First-principles data

According to r2SCAN+rVV10, the ligand transfer F* + Hacac → acac* + HF, which hands acac to a top Ga atom (originally bonded to 3 N and 3 F) on GaN(0001), with three F for every four top Ga atoms (1.40 nm² cell) (remark: other bonds change too; the polar slab has an unscreened field) has a r(O-Ga) at the TS, bond formed of 1.89 Å, a r(H-F) at the TS, bond formed of 0.97 Å, an interatomic H-O distance in the activated complex (bond cleaved by the reaction) of 1.79 Å and a ν<sub>imag</sub> of the transition state (lower bound) of 550 cm^-1.
At the r2SCAN on HSE06 geometries level, a substitutional Ru impurity at the Ti site (RuTi) in antiferrodistortive SrTiO<sub>3</sub> (charge +2, spin 1, about C1 symmetry, nucleus: Ru with 6 O at 1.86 to 1.97 Å, part of the defect and with the most spin) (remark: transition-metal guests' couplings missed their lab check; some of the distortion may be the host's own; the orbital term is left out, and may be large) shows a ¹⁰¹Ru isotropic hyperfine constant of 62.8 MHz and a ¹⁰¹Ru anisotropic hyperfine constant b (A∥ = a + 2b) of -13.6 MHz.
At the HSE06-D3(BJ)//r2SCAN+rVV10 level, the reaction Al-O-H* + TiCl4 → Al-O-TiCl3* + HCl (next cycle's ligand exchange; following O-H* + AlMe3 → O-AlMe2* + CH4 and then O-AlMe2* + H2O → O-AlMe(OH)* + CH4 and then O-AlMe(OH)* + H2O → O-Al(OH)2* + CH4; the grafted Al is bonded to one O and one OH of the surface) on α-cristobalite SiO2(101) with 4.9 single silanols per nm² (1.63 nm² cell) (remark: the starting surface has a lower form) shows a slab LUMO energy relative to vacuum after the reaction step (any gaseous product removed) of -3.78 eV.
According to ωB97X-D3(BJ), the gas-phase ligand exchange Mo((CH3)3CN)2(N(CH3)2)2 + BH3 → MoH((CH3)3CN)2(N(CH3)2) + BH2N(CH3)2 has an entropy change at 298 K and 1 bar from the separated reactants to the singlet activated complex of step 2 of 2 of -180.2 J/(mol K) and a ΔZPVE (TS minus isolated reactants, singlet PES, step 2 of 2) of 16.3 kJ/mol.
According to r2SCAN+rVV10, single Re atom on free-standing ML 1H-WSe<sub>2</sub> with a pair of nearest-neighbour vacant Se columns (at its most stable site) (remark: at its deepest site the atom has taken the place of one W, which it pushed off) has an out-of-plane distance from the center plane of the sheet of 0.34 Å, a Bader effective charge of Re, positive for electron loss of -0.07 e, a Hirshfeld spin moment of Re of 0.36 μ_B, a total magnetisation of 1 μ_B, a shortest Re-Se distance of 2.45 Å and a shortest Re-W distance of 2.46 Å.
At the r2SCAN+rVV10//rev-vdW-DF2 level, the splitting of surface-bound HI into hydrogen and iodine adatoms on the (111) face of rhodium already carrying 3.0 PF<sub>3</sub> per square nanometer (surface cell area 1.01 nm²) (remark: the same calculation in rev-vdW-DF2 missed its lab check on clean surfaces' barriers; the saddle is mainly another motion than the bond's breaking; the slab's lower magnetic state isn't used) shows an intrinsic activation energy of the surface step, from the adsorbed reactant of 0.09 eV and a reverse E<sub>a</sub> relative to isolated adsorbed products of 2.17 eV.
According to RPBE on rescaled r2SCAN geometries, one argon atom introduced into the amorphous Ru<sub>50</sub>Ta<sub>50</sub> structure (in one cell, at the most stable site, with nearby atoms Ta 2.55, Ru 2.63, Ta 2.64, Ta 2.76, Ru 2.89, Ta 2.90, Ta 3.24 Å away, without zero-point energy) (remark: not checked against measurements; a most stable site has a host atom moved to another place, and a lower one may have been missed; a learned potential made the glass) has a minimum solution energy per Ar atom, referenced to gaseous Ar of 6.54 eV.
At the r2SCAN+rVV10 on rescaled r2SCAN geometries level, argon trapped by the titanium vacancy in TiSi<sub>2</sub> (Cmcm, #63) (remark: not checked against measurements; the lowest interstitial has a host atom off its site, which may take a high barrier to reach; the small cell strains the interstitial, raising its energy) shows a log10 of the vacancy-to-host-atom ratio at which half of the argon is trapped at 100 °C of -57.8, a log10 of the vacancy-to-host-atom ratio at which half of the argon is trapped at 400 °C of -32.0 and a log10 of the vacancy-to-host-atom ratio at which half of the argon is trapped at 800 °C of -20.0.
At the HSE06 level, the Mg–Sn complex (MgC–SnC) in cubic diamond (C) (charge +2, spin 1, about C3v symmetry, nucleus: Sn with 6 C at 2.01 to 2.29 Å and 1 Mg at 2.25 Å, part of the defect, 2.01 Å from the atom with the most spin) (remark: probably depends on the cell's size) shows a ∫(ρ↑ − ρ↓) dV over the atom's Voronoi cell of 0.010 electrons, a s-orbital spin population in the atom's PAW sphere of -0.034 electrons, a N<sub>p</sub>↑ − N<sub>p</sub>↓ in the atom's PAW sphere of -0.016 electrons, a d-projected spin magnetization within the atom's PAW sphere of 0.155 electrons and a f-orbital spin population in the atom's PAW sphere of 0.009 electrons.
According to r2SCAN on HSE06 geometries, Be on B's site next to a vacancy of N in BN (F-43m) (charge +1, spin 1/2, about C3v symmetry, nucleus: B with 4 N at 1.55 to 1.57 Å, 2.57 Å from the atom with the most spin, mean of 3 alike, the higher in isotropic coupling's size of 2 such) (remark: in a test radical the isotropic part was over 25% off the all-electron value) has an isotropic ¹¹B hyperfine coupling constant of 3.76 MHz and a b(¹¹B) (A∥ = a + 2b) of 0.75 MHz.
According to r2SCAN+rVV10, a neutral In atom on Al's site in AlSb(110) clean surface (1.61 nm² surface cell) has an average length of the bonds to the host lattice formed by indium in the topmost atomic plane of 2.79 Å, a mean distance from In in the second atomic layer to its bonded host neighbours of 2.83 Å, an average bond distance ⟨r⟩ to the surrounding host atoms for In in the third atomic plane of 2.80 Å, a mean host–In bond length, layer 4 of 2.79 Å and a mean In-host bond distance (In in the 6th atomic layer) of 2.79 Å.
At the HSE06 ΔSCF on r2SCAN geometries level, an In atom (with a share of the trapped electrons; neighbours O at 2.15, 2.21, 2.24, 2.28 and 2.40 Å; nearest metal In at 2.78 Å; 2.86 Å from the defect) at interstitial H (charge -1; as a hydroxyl; nearest metals Ga at 2.3 Å, Zn at 2.5 Å, In at 2.6 Å, In at 2.8 Å and Zn at 2.8 Å) in amorphous oxide with a metal composition of In:Ga:Zn = 3:1:2 (remark: not checked against measurements; a learned potential made the glass; it may ionize in a larger cell; metals trap two of the electrons, and in HSE06 such forms are almost never as stable as charge +1; without the cell's charged background, about 0.2 eV higher per unit of positive charge) shows an In 3d chemical shift in binding energy, referenced to the average of all In sites in the defect-free film of -0.65 eV.
According to PBE0-D3(BJ)/SMD//B3LYP-D4, the aqueous cleavage of the Si-Si bond of SiH(OH)-Si on an edge of a ten-atom cage cut from silicon and capped with H, as on a (100) face (a cluster model of silicon) by water (helped by NH3) (3 further explicit waters, etchant at 1 mol/L, direct path with no adduct) (remark: this method missed its lab check) has a ΔG‡(25 °C, largest rise from reactants or any earlier minimum) of 41.3 kJ/mol and a log10(k<sub>Eyring</sub>/s⁻¹) per bond at 25 °C with 1 mol/L etchant of 5.6.
According to HISS, a Si dangling bond (backed by two O and one Si) with As in place of the Si near the interface of SiO2 on Si(001) (model 2) (z = 0.9 Å into amorphous SiO<sub>2</sub>, with z = 0 at interface 1) (remark: one site in one model; the defect moves or rebonds away from this site; not checked against measurements) has a passivation reaction energy (negative if exothermic) exchanging atoms with grey As and Si (Fermi level at mid-gap of Si) of 2.62 eV.
According to r2SCAN on HSE06 geometries, the Ge–Zr complex (GeAl–ZrAl) in alpha-Al<sub>2</sub>O<sub>3</sub> (charge -1, spin 1/2, about C3 symmetry, nucleus: Al with 6 O at 1.79 to 1.99 Å, 2.99 Å from the atom with the most spin, mean of 3 alike) has an aluminum-27 nuclear quadrupole coupling eQV_zz/h of -4.42 MHz and a ∫(ρ↑ − ρ↓) dV over the atom's Voronoi cell of 0.001 electrons.
According to PBE0-D3(BJ)/SMD//B3LYP-D4, aqueous F⁻ attack breaking the Si-O bond of Si(CH<sub>2</sub>NH<sub>2</sub>)(OH)<sub>2</sub>-OSiH<sub>3</sub> (cluster model of a low-k dielectric film or a silane monolayer) (explicit solvation by 3 further H2O, 1 mol dm⁻³ etchant, by an associative mechanism) (remark: this method missed its lab check; the change with temperature is unreliable) has a log10(k<sub>Eyring</sub>/s⁻¹) per bond at 80 °C with 1 mol/L etchant of 2.7.
According to r2SCAN+rVV10, a free-standing rutile (P42/mnm) TiO<sub>2</sub>(110) slab with 6 cation layers (dopants in the second cation layer: 1 Y for Ti and 1 interstitial H in a bare 2×1 cell of 38 Å²) (remark: this method missed its lab check) has a ΔE<sub>seg</sub> of Y from the middle of the slab (favorable if < 0) of -0.164 eV per Y.
At the RPBE level, indium at the coincidence-lattice interface of rhodium (111) with the titanium-terminated (111) face of TiN (1 solute per 1.00 nm², 16:13 surface unit cell match, twist angle 13.9°, TiN strain -0.4% and -0.4%) (remark: the same calculation in r2SCAN missed its lab check; an idealized interface, with no sites tried inside the TiN; the conductor would break within itself first) shows a Rice-Wang strengthening energy per solute atom (positive = strengthening, negative = embrittling), solute remaining on the TiN surface of -0.06 eV.
At the r2SCAN on r2SCAN+rVV10 geometries level, a Si atom (in Cl5Si2; bonded to 3 Cl and Si) of the adsorbed product of the step O-H* + Si2Cl6 → O-Si(SiCl3)Cl2* + HCl (SiCl3 = trichlorosilyl) on surface-hydroxylated bixbyite-structured In<sub>2</sub>O<sub>3</sub>(111) bearing 3.4 bridge-bonded OH per nm² (adsorbed at an areal density of 0.56/nm²) (remark: the product may have lower forms) shows an initial-state Bader charge of Si (no core hole) of 1.86 e, a Bader charge on core-ionised Si, counting the hole's positive charge of 1.33 e and a Bader electrons gained by the adsorbate upon core-hole creation (overestimates the charge transfer) of 0.18.
According to PBEsol on r2SCAN geometries, interstitially incorporated P in amorphous W<sub>50</sub>Si<sub>20</sub>N<sub>30</sub> (largest interstitial voids as initial sites, relaxed, arithmetic mean over sites) (remark: the same calculation in r2SCAN missed its lab check; a learned potential made the glass; single hops understate the barrier to diffusion) has a single-hop diffusion barrier, easiest hop of 1.33 eV and a solution energy at the transition state of the lowest-barrier hop (bulk P reference) of 1.16 eV.
At the r2SCAN-D4/SMD//B3LYP-D4 level, the HF/H<sub>3</sub>O⁺ etching step that cleaves the Ge-F bond of Ge(OH)<sub>3</sub>-F in aqueous solution (reactants plus 3 explicit H2O, preformed etchant complex conc. 1 M, associative mechanism, alt. to lowest path found) (remark: this method missed its lab check) shows a ΔG‡(25 °C, largest rise from reactants or any earlier minimum) of 34.9 kJ/mol.
According to r2SCAN+rVV10, NaCl-type AlN with 25% Be and 25% Si substitution on the cation sublattice (0 GPa, Al<sub>24</sub>Be<sub>12</sub>Si<sub>12</sub>N<sub>48</sub> quasirandom supercell, single configuration) (remark: this method missed its lab check) has an energy difference from the wurtzite phase, E − E<sub>wurtzite</sub> of 552.7 meV per formula unit.
At the r2SCAN ΔSCF on r2SCAN+rVV10 geometries level, a C atom (bonded to 3 H and C; one of 2 alike) of intact adsorbed acetylacetone (enol) on fluorinated wurtzite ZnO(10-10) with 11.9 F per nm² (adsorbed at an areal density of 0.75/nm²) (remark: not checked against measurements; the surface is metastable, as it has a lower form; at best metastable, as a reacted form is lower; a bond of the surface opens) shows a C 1s chemical shift relative to C bonded to 3 H and C in gas-phase Hacac, mean of 2 such atoms of 0.45 eV, an initial-state part of the C 1s shift (relative to C bonded to 3 H and C in gaseous Hacac, a mean over 2 such atoms) of 1.51 eV and a final-state (screening) part of the C 1s shift (relative to C bonded to 3 H and C in gaseous Hacac, a mean over 2 such atoms) of -1.06 eV.
At the r2SCAN+rVV10 level, the (001) surface of anatase TiO<sub>2</sub>, initially clean, following adsorption of 5.5 HF nm⁻² (1.28 nm² surface cell) (remark: a rebuilt layer, which a real surface needn't reach; the starting surface has a lower form) shows an initial mean Bader charge of surface O later bonded to 2 added H of -1.10 e, a mean QTAIM (Bader) atomic charge of surface O in the modified surface, 2 added H attached of -1.22 e, an initial mean bond distance to back-bonded Ti neighbors, intact bonds, for surface O that takes up 2 added H of 1.968 Å and a mean O–Ti back-bond length after modification, intact back bonds of surface O bonded to 2 added H of 2.124 Å.
At the optB88-vdW//rev-vdW-DF2 level, Si<sub>3</sub>H<sub>8</sub>* → SiH<sub>3</sub>SiHSiH<sub>3</sub>* + H* on the Si-terminated tetragonal MoSi<sub>2</sub>(112) surface with 1.8 C<sub>6</sub>H<sub>6</sub>/nm² preadsorbed (surface cell area 1.65 nm²) (remark: not checked against measurements; an adsorbed state may be short-lived) shows a reaction energy for separately adsorbed reactants and products of -0.77 eV.
At the RPBE ΔSCF on r2SCAN+rVV10 geometries level, a surface Cu atom (bonded to 9 Cu, and to I and In of the adsorbate; level with the adsorbate-free surface's top heavy atom) beside reacted InI3 (split into In (on Cu) and 3 × I (on Cu)) on bare Cu(111) (coverage 1.14 per nm²) (remark: its lab check passed, but had no case like this; other products may be lower) shows a Cu 2p3/2 core-level binding energy (CLBE, Fermi-level reference, aligned to one measured peak) of 932.82 eV and a XPS chemical shift of Cu 2p3/2 from the substrate component of 0.00 eV.
According to harmonic transition-state theory on rev-vdW-DF2, the Al(CH<sub>3</sub>)<sub>2</sub>Cl* → Al(CH<sub>3</sub>)Cl* + CH<sub>3</sub>* step on an Al-terminated θ-CuAl<sub>2</sub>(001) slab carrying 2.2 co-adsorbed hfac per nm² (1.83 nm² cell, hfac: hexafluoroacetylacetonate) (remark: this method missed its lab check on clean surfaces' barriers; the layer rearranges into a lower form than its reference; the layer has a lower arrangement that the search missed; counts from the reactant's rearranged layer; the top may be too high, as its layer is in a higher form than the reactant's; the search may have missed a lower arrangement of the layer; may be too fast, as any rise to the separated fragments isn't counted) has a 200 °C forward rate constant, log10(k/s⁻¹) of 6.3, a 300 °C forward rate constant, log10(k/s⁻¹) of 7.4 and a 400 °C forward rate constant, log10(k/s⁻¹) of 8.1.
At the PBEsol level, the band of the Si-H stretch of SiH bonded to three Si (one mode per cell) at the reacting site before the step Br* + H* → HBr(g) (at the two atoms of one dimer (Si-Br and Si-H)) on otherwise clean Si(001)-2×1 (2.4 nm² cell) shows a wave number (harmonic) of 2108 cm^-1.
According to HSE06-D3(BJ)//r2SCAN+rVV10, the etch step *Ga + *OH + HF(g) + H2O(g) → *Ga-F + H2O(g) + H2O(g) (HF turning OH into H2O, with H2O as the proton's relay) on beta-Ga<sub>2</sub>O<sub>3</sub>(010) bearing 5.8 terminal OH/nm² and 5.8 bridging OH/nm² (1.37 nm² surface cell) (remark: not checked against measurements; a better way to the gas may need less) has a desorption energy E<sub>des</sub> of both gas-phase products of 1.90 eV.
At the r2SCAN on HSE06 geometries level, a substitutional Fe impurity at the La site (FeLa) in hexagonal La<sub>2</sub>O<sub>3</sub> (charge +2, spin 7/2, about Cs symmetry, nucleus: Fe with 4 O at 1.91 Å, part of the defect and with the most spin) (remark: transition-metal guests' couplings missed their lab check; the orbital term is left out, and may be large) shows an isotropic component of the ⁵⁷Fe A tensor of -9.56 MHz and a ⁵⁷Fe dipolar hyperfine parameter A<sub>dip</sub> (A∥ = A<sub>iso</sub> + 2A_dip) of -0.04 MHz.
According to r2SCAN with semicore states, an O atom (bonded to 1 Ga and 3 Zn at 1.90 to 2.05 Å) in amorphous oxide with a metal composition of In:Ga:Zn = 2:1:2 (sample 5, generated by quenching, no defect introduced) (remark: such values missed their lab check; a learned potential made the glass) has a ¹⁷O quadrupole coupling constant (C_Q) of 3.04 MHz.
According to r2SCAN+rVV10, the reaction Cu(N2H4)2* + Cl* → Cu vacancy + CuCl(N2H4)2(g) at a top Cu atom (originally bonded to 3 Cl) on CuCl(110) (1.60 nm² surface cell) (remark: not checked against measurements; the whole slab distorted, so it may not be the real surface) has a desorption energy of the etching product of 2.67 eV.